DFT results

rev-vdW-DF2 run on otherwise H-terminated Si(001)-2×1, band of the umbrella of SiH3 bonded to Ge (one mode per cell) at the reacting site after the step SiH3CH3(g) → SiH3* + CH3* (at the two atoms of one dimer (bare Si and bare Ge)), slab model with a cell area of 2.4 nm² (remark: the product may have lower forms) finished: vibrational frequency in the harmonic approximation = 826 1/cm
HISS run on interstitial H near the interface of SiO2 on relaxed Si0.25Ge0.75(001), 8.7 Å inside Si0.25Ge0.75 from interface 1, neighbours 1 Ge + 1 Si (charge +1) and 1 Si (charge -1) (remark: one site in one model; its depth differs with its charge; the same calculation in HSE06 missed its lab check) finished: Fermi level position above the Si0.25Ge0.75 VBM where the stable charge state changes between +1 and -1 = 0.64 eV
HSE06 on r2SCAN geometries run on amorphous In-Ga oxide (In:Ga = 1:2), O atom (bonded to 1 In and 2 Ga; 2.83 Å from the defect) at interstitial H (charge +1; as a hydroxyl; nearest metals Ga at 2.4 Å, In at 2.6 Å, In at 2.7 Å, In at 2.9 Å and Ga at 3.1 Å) (remark: such values missed their lab check; a learned potential made the glass; the sign means little, as η is near 1) finished: ¹⁷O QCC (C_Q) = -4.74 MHz
RPBE//r2SCAN+rVV10 run on α-cristobalite SiO2(101) with 4.9 single silanols per nm², reaction Hf-O-H* + ZrCl4 → Hf-O-ZrCl3* + HCl (next cycle's ligand exchange; following O-H* + HfCl4 → O-HfCl3* + HCl and then O-HfCl3* + H2O → O-HfCl2(OH)* + HCl and then O-HfCl2(OH)* + H2O → O-HfCl(OH)2* + HCl and then O-HfCl(OH)2* + H2O → O-Hf(OH)3* + HCl; the grafted Hf is bonded to one O and one OH of the surface), 1.63 nm² cell (remark: not checked against measurements) finished: pre-reaction adsorption energy, negative when bound = -0.62 eV
RPBE on rescaled r2SCAN geometries run on Mo3Si [Pm-3n], free-standing 0.18 nm thick (100) film, 1 atomic layer, both faces Mo/Si-terminated, 300 K, current along the less conductive in-plane <100> axis (remark: not checked against measurements; partly reconstructed from the ideal cut; functionals differ widely on its moments; very sensitive to the Fermi level) finished: ballistic Landauer conductance per width = 0.221 G₀/nm, ballistic Landauer conductance per cross-sectional area G/A = 0.0928 ×10¹⁵ S/m², conductance per unit cross section relative to bulk in the ballistic limit = 0.115, (σ/τ)/(σ/τ)_bulk at equal constant τ = 0.0368, fraction of the ballistic conductance carried by the more conductive spin channel = 51 %
HSE06 on r2SCAN+rVV10 geometries run on Mg/Hf co-substituted wurtzite GaN with cation-site fractions of 16.7% Mg and 16.7% Hf, film orientation (0001), biaxial strain 0%, one Ga32Mg8Hf8N48 SQS, switching path: uniform, via layered hexagonal (remark: not checked against measurements) finished: ferroelectric switching energy barrier = 352.9 meV per formula unit
harmonic transition-state theory on optB88-vdW//rev-vdW-DF2 run on reaction Mo(PhEt)2* + O* → Mo(cyclo[C(CHCH3)CHCHCHCHCH])(PhEt)* + OH* on Mo(110), PhEt: ethylbenzene (remark: the same calculation in rev-vdW-DF2 missed its lab check on barriers; an adsorbate's ring lies on the surface, and has nearly left its metal) finished: log10 of the reverse rate constant in s⁻¹ at 300 °C, per site at unit coverages = -17.3
harmonic transition-state theory on rev-vdW-DF2 run on loss of one O atom from adsorbed CH3CH(CH3)O to the N/Ti-terminated TiN(100) surface, leaving CH3CHCH3* and O* (remark: this method missed its lab check on barriers) finished: log10 of the rate constant of the forward reaction in s⁻¹ at 200 °C = -4.0, log10 of the rate constant of the forward reaction in s⁻¹ at 300 °C = -0.8, log10 of the rate constant of the forward reaction in s⁻¹ at 400 °C = 1.5, log10 of the reverse rate constant in s⁻¹ at 300 °C, per site at unit coverages = 1.8
r2SCAN on HSE06 geometries run on monoclinic zirconium dioxide [P21/c, monoclinic], vacancy-Ge pair (V_O–Ge_Zr), charge -1, spin 1/2, on the O site with 3 Zr at a mean 2.09 Å, about C1 symmetry, nucleus: O with 3 Zr at 2.07 to 2.13 Å, 2.69 Å from the atom with the most spin (remark: in a test radical the isotropic part was over 25% off the all-electron value) finished: ¹⁷O A_iso = -28.0 MHz, anisotropic ¹⁷O hyperfine coupling constant b (A∥ = a + 2b) = -3.63 MHz
LAK on r2SCAN geometries run on non-crystalline In2O3, O atom (of a hydroxyl; neighbours In at 2.23 Å (which has 6 O), In at 2.38 Å (5 O), In at 2.59 Å (5 O); H at 0.986 Å; 0.99 Å from the defect) at interstitial H (charge -1; as a hydroxyl; nearest metals In at 2.5 Å, In at 2.6 Å, In at 2.8 Å, In at 2.9 Å and In at 3.0 Å) (remark: such values missed their lab check; a learned potential made the glass; it may ionize in a larger cell; metals trap two of the electrons, and in HSE06 such forms are almost never as stable as charge +1; includes a lasting rearrangement of the glass) finished: ¹⁷O QCC (C_Q) = -5.52 MHz, electric field gradient asymmetry parameter = 0.37
r2SCAN + T-matrix and Boltzmann transport run on MgO [Fm-3m], Re on Mg's site, charge +2, 3 unpaired electrons, no free-carrier scattering (remark: this method missed its lab check on dopants that give free carriers; the defect's scattering is probably a little low; leaves out scattering by the defect's spin or reorientation) finished: 300 K lattice thermal conductivity at a defect density of 1E17 cm-3 = 53.7 W/(m·K), phonon heat conductivity for 1 × 10¹⁸ defects per cubic centimetre at 300 K = 53.4 W/(m·K), phononic thermal conductivity at 300 K with 1 × 10¹⁹ defects per cubic centimetre = 50.3 W/(m·K), phonon thermal conductivity at 300 K and a defect density of 1 × 10²⁰ cm⁻³ = 35.9 W/(m·K), lattice thermal conductivity κ_L (300 K, 1e21 defects/cm³) = 13.4 W/(m·K)
rev-vdW-DF2 run on O3 on Ru(0001) with 1.3 dmpd nm⁻² preadsorbed, 1.59 nm² cell, dmpd: 2,4-dimethylpentadienyl (remark: this method missed its lab check on clean surfaces; includes a transfer of charge that depends on the cell, and is probably overstated; an adsorbed state may be short-lived; only a state on top of the layer, and a chemisorbed one may have been missed; it may split as it lands) finished: chemisorption or physisorption energy (negative if bound) = -0.91 eV